First-principles data

Within ωB97X-D3(BJ), gaseous OsF6⁺ (doublet, cation of: osmium hexafluoride) is found to have a zero point energy (ZPE) of 0.418 eV, a minimum harmonic frequency ω_min of 115 1/cm and a highest harmonic frequency of 832 1/cm.
Within ωB97X-D3(BJ), gaseous SeH(OEt) (name: ethoxohydridoselenium) is found to have a zero point energy (ZPE) of 2.137 eV.
Within ωB97X-D3(BJ), gaseous YCl3(CO)⁻ (doublet, anion of: carbonyltrichloroyttrium) is found to have a zero point energy (ZPE) of 0.250 eV and a highest harmonic frequency of 1946 1/cm.
gaseous Ir(OH)3⁺ (doublet, cation of: trihydroxoiridium) was studied in ωB97X-D3(BJ), where its zero point energy (ZPE) equals 1.161 eV, its minimum harmonic frequency ω_min equals 159 1/cm and its highest harmonic frequency equals 3725 1/cm.
Within ωB97X-D3(BJ), gaseous [AlBr3]2 (name: aluminium tribromide dimer) is found to have a zero point energy (ZPE) of 0.232 eV, a minimum harmonic frequency ω_min of 9 1/cm and a highest harmonic frequency of 527 1/cm.
gaseous OsOF (name: fluorooxoosmium) was studied in ωB97X-D3(BJ), where its zero point energy (ZPE) equals 0.124 eV.
Within ωB97X-D3(BJ), gaseous CHI⁻ (doublet, anion of: iodomethylene) is found to have a zero point energy (ZPE) of 0.264 eV.
gaseous SiCl3(NH2) (name: aminotrichlorosilane) was studied in ωB97X-D3(BJ), where its zero point energy (ZPE) equals 0.867 eV, its minimum harmonic frequency ω_min equals 109 1/cm and its highest harmonic frequency equals 3717 1/cm.
Within ωB97X-D3(BJ), gaseous RuClBr (name: bromochlororuthenium) is found to have a zero point energy (ZPE) of 0.049 eV.
gaseous Rh(NO)⁻ (doublet, anion of: nitrosylrhodium) was studied in ωB97X-D3(BJ), where its zero point energy (ZPE) equals 0.162 eV.
gaseous TaMeCl2⁻ (doublet, anion of: dichloro(methyl)tantalum) was studied in ωB97X-D3(BJ) (remark: a ground state's spin is unsure), where its zero point energy (ZPE) equals 0.977 eV, its minimum harmonic frequency ω_min equals 64 1/cm and its highest harmonic frequency equals 3089 1/cm.
gaseous FeCpEt(CO)⁺ (doublet, cation of: carbonyl(cyclopentadienyl)(ethyl)iron) was studied in ωB97X-D3(BJ), where its zero point energy (ZPE) equals 4.371 eV.